First-principles data

r2SCAN predicts that ScNiIn2 (I4/mmm) has an absorption of a small sphere in water (400 to 700 nm) of 15 μm²/μm³ and an absorption of a small sphere in water (700 to 1350 nm) of 4.6 μm²/μm³. r2SCAN gives TiNb12In3 (Pmmm) an absorption of a small sphere in water (400 to 700 nm) of 13 μm²/μm³ and an absorption of a small sphere in water (700 to 1350 nm) of 3.9 μm²/μm³.